{"formula": "a single Ta adatom on Nb(100)", "xc": "r²SCAN+rVV10", "adatom–Nb bond length (shortest) at the lowest-barrier diffusion transition state [Å]": 2.56, "zTS − z_top(clean) for the lowest-barrier hop [Å]": 1.30, "q_Bader at the saddle point of the easiest hop [e]": -0.45, "abs(ms) of the adatom from Hirshfeld partitioning, saddle point of the lowest-barrier hop [μB]": 0.00}